Computed values

r²SCAN ΔSCF on r²SCAN+rVV10 geometries predicts that a surface Pt atom (bonded to 9 Pt, and to C of the adsorbate; 0.3 Å above the adsorbate-free surface's top heavy atom) beside the adsorbed product of the step SiMe3* → SiMe2* + Me* (earlier: SiMe3(NMe2) dissociates at its bond to NMe2) on pristine platinum (111) substrate (adsorbate coverage of 0.94 per nm²) (remark: its lab check passed, but had no case like this; the program warned about the relaxation's electronic state; the product may have lower forms) has a binding energy of the Pt 4f7/2 photoemission line (zero at the Fermi level, calibrated using one measured line) of 71.56 eV, a Pt 4f7/2 core-level shift with respect to the substrate line of 0.50 eV, a Pt 4f7/2 initial-state shift vs. the substrate line of 0.05 eV and a final-state component of the Pt 4f7/2 CLS (referenced to the substrate line) of 0.45 eV.